Calculated properties

We ran PBEsol on Ca2GeS3 (C2/c, #15) and found that its strong-absorption onset (α = 10 μm⁻¹) is 2.129 eV, its R at 589 nm is 36.47 %, its n at 589 nm is 4.019, its imaginary refractive index (589 nm) is 0.338, its n at 193 nm is 1.389 and its imaginary refractive index (193 nm) is 1.786.
When La6IrO12 (R-3, #148) (+1% (0001) biaxial strain) is calculated with HSE06 (remark: doubtful: the run may have ended in a false, metastable or unconverged electronic or spin state), the strong-absorption onset (α = 10 μm⁻¹) is 1.599 eV, the R at 589 nm is 20.03 %, the n at 589 nm is 1.989, the imaginary refractive index (589 nm) is 1.007, the n at 193 nm is 2.465 and the imaginary refractive index (193 nm) is 0.923.
When Ag2Li2TiS4 (I-42m) (+1% uniaxial strain along [001]) is calculated with PBEsol, the strong-absorption onset (α = 10 μm⁻¹) is 2.198 eV, the R at 589 nm is 31.76 %, the n at 589 nm is 3.557, the imaginary refractive index (589 nm) is 0.291, the n at 193 nm is 2.023 and the imaginary refractive index (193 nm) is 0.995.
When Zn8SeTe7 (Pmm2) is calculated with TPSSh, the strong-absorption onset (α = 10 μm⁻¹) is 3.066 eV, the R at 589 nm is 25.59 %, the n at 589 nm is 3.047 and the n at 193 nm is 1.797.
When ordered Sn0.75Ge0.25Te (P2/c, #13) is calculated with mBJ, the strong-absorption onset (α = 10 μm⁻¹) is 0.861 eV, the R at 589 nm is 70.19 %, the n at 589 nm is 3.513, the imaginary refractive index (589 nm) is 5.174, the n at 193 nm is 1.388 and the imaginary refractive index (193 nm) is 1.779.
We ran HSE06 on MgZn5S6 (C222, #21) (under uniaxial strain of -1% in the [001] direction) and found that its strong-absorption onset (α = 10 μm⁻¹) is 4.826 eV, its R at 589 nm is 15.55 %, its n at 589 nm is 2.302, its imaginary refractive index (589 nm) is 0.000, its n at 193 nm is 3.150 and its imaginary refractive index (193 nm) is 0.833.
We ran r2SCAN on CuAlS2 (R3m, #160) and found that its strong-absorption onset (α = 10 μm⁻¹) is 2.727 eV, its R at 589 nm is 23.97 %, its n at 589 nm is 2.910, its imaginary refractive index (589 nm) is 0.143, its n at 193 nm is 3.037 and its imaginary refractive index (193 nm) is 1.682. In experiments on CuAlS2 (chalcopyrite, I-42d), the refractive index is 2.4.
We ran PBEsol on Na2GeSSe2 (Cmc21) and found that its strong-absorption onset (α = 10 μm⁻¹) is 2.322 eV, its R at 589 nm is 22.70 %, its n at 589 nm is 2.811, its imaginary refractive index (589 nm) is 0.148, its n at 193 nm is 1.968 and its imaginary refractive index (193 nm) is 1.687.